Computed values

At the r2SCAN level, U₄LuO₄S₅ [I4/mmm, tetragonal] shows a magnitude of m_s(U) with SOC of 1.71 Bohr magnetons and a total spin magnetization with SOC of 0.15 μB per formula unit.

According to r2SCAN, Ta₂AmRb₂O₇ [I4/mmm, tetragonal] has a magnitude of m_s(Am) with SOC of 6.09 Bohr magnetons.

According to r2SCAN+U, U₂CaO₆ [Immm, orthorhombic] has a magnitude of m_s(U) with SOC of 0.82 Bohr magnetons.

According to r2SCAN, BiMnMg₁₄ [Amm2, orthorhombic] has a magnitude of m_s(Mn) with SOC of 4.34 Bohr magnetons.